Computed values

With r²SCAN+rVV10, we obtain for the etch step (*O)2Si(CH3)2 + HF(g) + H2O(g) → (*O)SiF(CH3)2 + *OH + H2O(g) (HF breaking the Si-O back bond, with H2O as the proton's relay) on amorphous SiO2 with 4.1 × 10¹⁴ Si-CH3 groups/cm² (cleavage of the 1.65 Å bond of the Si initially coordinated by O at 1.64 and 1.65 Å and C at 1.84 and 1.85 Å, cell area 1.45 nm²) (remark: not checked against measurements; a lower adsorbed state, with the proton already passed, may exist; one patch of a glass that a learned potential made; one site of one small amorphous model) an energy of co-adsorption of both molecules prior to reaction (exothermic negative) of -1.13 eV. Calculations on hafnium(IV) oxide (HfO2) [P21/c] (monoclinic baddeleyite, a < b < c, β = 100°, under (001) biaxial tension with equal in-plane strains and zero out-of-plane normal stress) with RPBE yield an in-plane Cauchy stress (σ1 + σ2)/2 under 0.8% biaxial strain of 2.92 GPa, an in-plane Cauchy stress (σ1 + σ2)/2 under 1.4% biaxial strain of 5.01 GPa, an in-plane Cauchy stress (σ1 + σ2)/2 under 1.7% biaxial strain of 6.00 GPa, an in-plane Cauchy stress (σ1 + σ2)/2 under 2% biaxial strain of 6.98 GPa, an in-plane Cauchy stress (σ1 + σ2)/2 under 2.5% biaxial strain of 8.49 GPa and an in-plane Cauchy stress (σ1 + σ2)/2 under 3% biaxial strain of 9.84 GPa.